{"compound": "La2Lu2PSbBi2", "space_group": "P2/m", "method": "r2SCAN+SOC", "DOS near EF (about ±0.4 eV) [states/eV per atom]": 0.188}
{"compound": "KNaTiF6", "space_group": "P312", "system": "+1% biaxial strain in the (10-10) plane", "method": "GGA-PBEsol", "E_strained − E_unstrained [meV per atom]": 0.350, "mean biaxial stress (tension positive) [GPa]": 0.333}
{"compound": "Y3ScC2", "space_group": "R-3m", "method": "HSE", "heat of formation [eV per atom]": -0.5}
{"compound": "RuRh", "space_group": "I4_1/amd", "method": "MGGAC", "DOS near EF (about ±0.2 eV) [states/eV per atom]": 1.192, "average Fermi velocity [10⁵ m/s]": 5.067}
{"compound": "Y2NiSi", "space_group": "Amm2", "method": "GGA-PBEsol", "lowest zone-center optical phonon frequency (negative if imaginary) [1/cm]": 122.3}
{"compound": "VWP2", "space_group": "Imm2", "method": "HSE", "remark": "doubtful: it includes the strain energy of another functional's geometry", "heat of formation [eV per atom]": -0.7}
{"compound": "TiSn2Se6", "space_group": "C2/m", "system": "-1.2% uniaxial strain along [010]", "method": "r2SCAN+D3(BJ)", "d_max from Se to its first coordination shell [Å]": 2.747, "strain averaged over the two transverse directions [%]": 0.357}
{"compound": "B3AlNSb3", "space_group": "R3m", "method": "HSE", "cell volume per atom [Å^3/atom]": 17}
{"compound": "ScGaAl", "space_group": "Pmma", "method": "v2-sregTM", "DOS near EF (about ±0.2 eV) [states/eV per atom]": 0.385}
{"compound": "Sr2IrCuN2", "space_group": "Pmmm", "system": "on the lattice of Ca2IrCuN2", "method": "HSE", "lowest zone-center optical phonon frequency (negative if imaginary) [1/cm]": 83.10}
{"compound": "LaPt", "space_group": "Cmcm", "method": "optB88-vdW", "DOS near EF (about ±0.2 eV) [states/eV per atom]": 0.717, "average Fermi velocity [10⁵ m/s]": 5.447}
{"compound": "ScAgSSe", "space_group": "Cm", "system": "-2% biaxial strain in the (010) plane", "method": "MACE-MPA-0 (machine-learned potential)", "E_strained − E_unstrained [meV per atom]": 5.213, "mean biaxial stress (tension positive) [GPa]": -2.022}
{"compound": "Na2LaScSeS3", "space_group": "Pm", "method": "MACE-MPA-0 (machine-learned potential)", "lowest zone-center optical phonon frequency (negative if imaginary) [1/cm]": 75.14}
{"compound": "Zr6PtPd", "space_group": "Pm-3", "method": "GGA-PBEsol", "heat of formation [eV per atom]": -0.5}
{"compound": "Ti3WAu2", "space_group": "P4/mmm", "method": "MACE-MPA-0 (machine-learned potential)", "remark": "without LO-TO splitting", "highest Γ-point phonon frequency [1/cm]": 268}
{"compound": "MgAs2P2", "space_group": "P2_1/c", "method": "BEEF-vdW", "cell volume per atom [Å^3/atom]": 22}
{"compound": "SrC6", "space_group": "R-3m", "method": "vdW-DF3-opt1", "DOS near EF (about ±0.2 eV) [states/eV per atom]": 0.231}
{"compound": "CdSnSe", "space_group": "P3m1", "method": "MACE-MPA-0 (machine-learned potential)", "maximum phonon frequency at Γ (simulation cell) [1/cm]": 112.7}
{"compound": "Mo3Co3Al2", "space_group": "R32", "system": "at 12 GPa", "method": "PET-OMat-S (machine-learned potential)", "cell volume per atom [Å^3/atom]": 13}
{"compound": "SnSi7", "space_group": "P3m1", "system": "+3.6% biaxial strain in the (0001) plane", "method": "GGA-PBEsol", "computed energy band gap [eV]": 0.0}
{"compound": "Zr3PdAl3Ge2", "space_group": "P-62m", "method": "HSE12s", "DOS near EF (about ±0.2 eV) [states/eV per atom]": 0.544}
{"compound": "L12 TaRh3", "space_group": "Pm-3m", "system": "+2.25% shear strain between [110] and [001]", "method": "GGA-PBEsol", "DOS near EF (about ±0.2 eV) [states/eV per atom]": 0.518, "average Fermi velocity [10⁵ m/s]": 5.374, "E_strained − E_unstrained [meV per atom]": 4.755, "shearing stress (τ) [GPa]": 4.758}
{"compound": "RhNiCu", "space_group": "P4mm", "method": "HSE", "computed energy band gap [eV]": 0.0}
{"compound": "Al2In2AsSb3", "space_group": "C2", "method": "PET-OMat-S (machine-learned potential)", "heat of formation [eV per atom]": -0.2}